When a parallel bilayer of boron phosphide on WS2 in AbA Ca stacking (stacking sequence read from the bottom up, capital letters denote anions, lattice-matched by strain) is calculated with LDA (remark: not checked against measurements), the energy relative to AbA Bc stacking is 45.31 meV per unit cell, the interlayer distance between facing atomic planes is 3.535 Å, the potential step (top vacuum minus bottom vacuum) is 171.3 mV and the interlayer breathing mode of rigid layers is 46.0 cm^-1. When a parallel bilayer of boron phosphide on MoS2 in AbA Ca stacking (stacking sequence read from the bottom up, capital letters denote anions, lattice-matched by strain) is calculated with RPA@PBEsol on r2SCAN+rVV10 geometries (remark: not checked against measurements; sensitive to the layer spacing, which this method didn't relax), the energy relative to AbA Bc stacking is 33.13 meV per unit cell.